Computed values

compound & symmetry & case & theory & remark & result & measured \\
\hline
wurtzite InN & P63mc & -1% uniaxial strain along [0001] & PBEsol on HSE06 bands+SOC & doubtful: the result may have an error that comes from the set-up or the analysis & isotropically averaged electron mobility μ$_{e}$ at room temperature 4860 cm²/(V s); electron mobility along the stress direction at room temperature 4063 cm²/(V s); mean transverse electron mobility (⊥ to the loading axis, 300 K) 5259 cm²/(V s) & unstrained InN (wurtzite, P63mc): electron mobility = 3200 cm²/(V s) \\
AlBN2 & R3m & +0.8% biaxial strain in the (0001) plane & PBEsol on HSE06 bands+SOC & - & isotropically averaged electron mobility μ$_{e}$ at room temperature 232.1 cm²/(V s); average in-plane electron mobility at room temperature (strain plane) 192.2 cm²/(V s); 300 K electron mobility, perpendicular to the plane of strain 311.9 cm²/(V s); isotropically averaged hole mobility (T = 300 K) 34.79 cm²/(V s); average μ$_{h}$ in the strain plane at room temperature 47.07 cm²/(V s); hole mobility μ$_{⊥}$ at room temperature (perpendicular to the strain plane) 10.25 cm²/(V s) & - \\
ordered In$_{0.5}$Al$_{0.5}$N & P3m1 & under biaxial strain of -0.8% in the (0001) plane & PBEsol on HSE06 bands+SOC & - & isotropically averaged electron mobility μ$_{e}$ at room temperature 875.8 cm²/(V s); average in-plane electron mobility at room temperature (strain plane) 818.2 cm²/(V s); 300 K electron mobility, perpendicular to the plane of strain 990.9 cm²/(V s); isotropically averaged hole mobility (T = 300 K) 33.97 cm²/(V s); average μ$_{h}$ in the strain plane at room temperature 43.67 cm²/(V s); hole mobility μ$_{⊥}$ at room temperature (perpendicular to the strain plane) 14.56 cm²/(V s) & - \\
AlB$_{3}$N$_{4}$ & P$\bar{4}$3m & - & PBEsol on HSE06 bands+SOC & - & isotropically averaged electron mobility μ$_{e}$ at room temperature 745.6 cm²/(V s); isotropically averaged hole mobility (T = 300 K) 142.5 cm²/(V s) & - \\
zinc-blende CdTe & F-43m & +1.2% biaxial strain in the (001) plane & PBEsol on HSE06 bands+SOC & - & isotropically averaged electron mobility μ$_{e}$ at room temperature 1291 cm²/(V s); average in-plane electron mobility at room temperature (strain plane) 1286 cm²/(V s); 300 K electron mobility, perpendicular to the plane of strain 1301 cm²/(V s); isotropically averaged hole mobility (T = 300 K) 114.7 cm²/(V s); average μ$_{h}$ in the strain plane at room temperature 101.7 cm²/(V s); hole mobility μ$_{⊥}$ at room temperature (perpendicular to the strain plane) 140.6 cm²/(V s) & unstrained CdTe (F-43m): hole mobility = 100 cm²/(V s) (maximum value); unstrained CdTe (zincblende, F-43m): electron mobility = 1050 cm²/(V s) (300 K, high purity) \\
3C-silicon carbide & - & - & PBEsol on HSE06 bands+SOC & - & isotropically averaged electron mobility μ$_{e}$ at room temperature 2053 cm²/(V s); electron mobility along the stress direction at room temperature 2053 cm²/(V s); mean transverse electron mobility (⊥ to the loading axis, 300 K) 2053 cm²/(V s); isotropically averaged hole mobility (T = 300 K) 168.7 cm²/(V s); μ$_{h}$ along the stress axis at room temperature 168.7 cm²/(V s); 300 K mobility of holes averaged over directions perpendicular to the stress 168.7 cm²/(V s) & electron mobility = 950 cm²/(V s) (zincblende, 298 K), hole mobility = 0.004 m²/(V s) (3C, 300 K) \\
3R-silver indium oxide & - & P = 4 GPa & PBEsol on HSE06 bands+SOC & - & isotropically averaged electron mobility μ$_{e}$ at room temperature 326.8 cm²/(V s); ab-plane electron mobility μ$_{e}$ at room temperature 283.2 cm²/(V s); mobility of electrons parallel to the c axis at room temperature 413.9 cm²/(V s); isotropically averaged hole mobility (T = 300 K) 22.02 cm²/(V s); basal-plane hole mobility at room temperature 23.69 cm²/(V s); μ$_{h}$,c (300 K) 18.67 cm²/(V s) & AgInO2 (delafossite, R-3m): electron mobility = 1.4 cm²/(V s) (film, 3.3e+20 carriers per cm³, 298 K, Hall mobility, Sn-doped, degenerate n-type), electron mobility = 1.4 cm²/(V s) (film, 3.3e+20 carriers per cm³, 298 K, Hall mobility, n-type, Sn doped) \\
zinc blende cadmium sulfide & - & - & PBEsol on HSE06 bands+SOC & - & isotropically averaged electron mobility μ$_{e}$ at room temperature 383.9 cm²/(V s); isotropically averaged hole mobility (T = 300 K) 29.18 cm²/(V s) & electron mobility = 20 cm²/(V s) (sphalerite); CdS (wurtzite, P63mc): hole mobility = 50 cm²/(V s) (300 K) \\